Computed values

bare amorphous HfO2, surface Hf atom (bonded to 5 O, and to Cl of the adsorbate; 1.7 Å below the adsorbate-free surface's top heavy atom) beside reacted HCl (split into Cl (on Hf) and H (on O)), coverage 0.84 per nm² | PBEsol ΔSCF on r2SCAN+rVV10 geometries (remark: its lab check passed, but had no case like this; one small patch, and a learned potential made the glass; other products may be lower; less sure for a transition metal in a compound) | core-level Hf 4f7/2 binding-energy shift (relative to the substrate's own line): 0.28 eV